DFT results

formula & symmetry & theory & alloy formation enthalpy from the P63/mmc parent compounds NaBeP and NaBeAs [meV atom⁻¹] \\
\hline
ordered NaBeAs0.5P0.5 & C2/m & SCAN & 2.395 \\